Calculated properties

Q: What does DFT-r2SCAN give for orthorhombic intermetallic LaRh (space group Cmcm, no. 63)?
A: The σ_abs/V for a small spherical nanoparticle in water at λ = 400–700 nm is 12 μm²/μm³ and the σ_abs/V for a small spherical nanoparticle in water at λ = 700–1350 nm is 3.8 μm²/μm³.

Q: What does DFT-HSE06 give for orthorhombic erbium chromium sulfide (Er3CrS6) (space group Pnnm, no. 58) (remark: 4f levels left out)?
A: The calculated electronic band gap is 1.21 eV.

Task: estimate the DFT-r2SCAN result for monoclinic intermetallic La3NiZn (space group C2/m, no. 12).
Answer: spectral width of the indefinite-permittivity range 0.00 eV and average interband dielectric loss factor ε″ over the 800–2500 nm band 50

Q: What does DFT-r2SCAN give for orthorhombic strontium yttrium copper selenide (SrYCuSe3) (space group Cmcm, no. 63)?
A: The ∂Eg/∂p is -19.0 meV/GPa, the calculated hydrostatic deformation potential of the gap (dE_g/dlnV) is 0.98 eV, the calculated aV (lowest direct gap) is -0.09 eV and the modulus of hydrostatic compression is 51.2 GPa.

Q: What does r²SCAN+U give for triclinic manganese vanadium tungsten oxide (MnVWO6) (space group P-1, no. 2)?
A: The maximum integrated spin magnetization within an atomic sphere is 4.26 μ_B and the altermagnetic stabilisation energy, min E_other − min EAM is -6.4 meV per magnetic atom.

Task: estimate the r²SCAN+rVV10 shifted to the HSE06 gap result for monoclinic ordered AlSBr0.5Cl0.5 (space group Cm, no. 8).
Answer: photon energy at which the direct absorption coefficient reaches 1 μm⁻¹ 5.18 eV, calculated absorption threshold measured from the band-gap energy 0.77 eV, photon energy at which the direct absorption coefficient reaches 10 μm⁻¹ 5.93 eV, α_dir(589 nm) 0.00 per μm and η_max of an ideal 0.5 μm thick solar cell (direct transitions only) 0.0 %

Q: What does DFT-r2SCAN give for LaNi4ZnGa2 (space group R-3m)?
A: The (ρλ)_max (worst transport axis) is 15.9 ×10⁻¹⁶ Ω m².

Q: What does r²SCAN+rVV10 give for monoclinic Al2 Cu1 O12 Se4 (space group P21/c, no. 14)?
A: The volume per atom is 13.0 Å3/atom.